Simulation summary

## RhAl (Pm-3m), Cr on Rh's site at the antiphase boundary on (110), with a shift of 1/2[1-11], after sliding sideways from the ideal structure
r2SCAN results
local magnetic moment on Cr in the site adjacent to the fault plane: 3.45 μB
magnetic moment of the chromium atom at a site remote from the fault plane: 2.95 μB

## Ru (P63/mmc), Cr on Ru's site at the top of the slip by 1/3[-12-10] on (10-10)
r2SCAN results
local magnetic moment on Cr in the site adjacent to the fault plane: 2.48 μB
magnetic moment of the chromium atom at a site remote from the fault plane: 1.91 μB